| Crystal | Method | Result |
|---|---|---|
| SnF4(001) on top of LaSF(001) | r2SCAN+rVV10 | ideal work of separation 0.619 J m-2; shortest interatomic distance across the interface 2.54 Å; interface dipole Δ 0.265 eV |
| NbGa3(112) on top of Ti5Si3(10-10) | r2SCAN+rVV10 | ideal work of separation 3.64 J m-2; shortest interatomic distance across the interface 2.49 Å; interfacial contact potential 0.734 eV |
| LiBr(110) on top of ZnSiAs2(110), fit 2 | r2SCAN+rVV10 with HSE06 band edges | VBO (LiBr relative to ZnSiAs2) -3.02 eV; CBO (LiBr relative to ZnSiAs2) 1.42 eV |
| SrHfO3(001) on top of SiGe(110) | r2SCAN+rVV10 with HSE06 band edges | VBO (SrHfO3 relative to SiGe) -4.16 eV; CBO (SrHfO3 relative to SiGe) 0.579 eV |